Simulation summary

formula & case & theory & minimum Yb bond length at the lowest-energy domain-wall site [Å] & Yb Bader charge at the energetically favored wall site [e] & shortest ytterbium bond in the energetically preferred domain [Å] & Bader charge on Yb in the energetically favored domain [e] \\
\hline
Yb_Ga substitutional defect at the 180° DW on (10-10) in wz-GaN & the zigzag inversion boundary IDB*, charge 0, one defect per 99 Å² of wall & r2SCAN+rVV10 & 2.13 & 1.94 & 2.14 & 1.93 \\